First-principles data

- amorphous In-Zn oxide (In:Zn = 1:3), Zn atom (bonded to 4 O at 1.97 to 2.00 Å) (the lower in coupling of 2 such), defect-free, quenched sample 1: r2SCAN with semicore states (remark: such values missed their lab check; a learned potential made the glass; the sign means little, as η is near 1) QCC C_Q for Zn-67 -16.1 MHz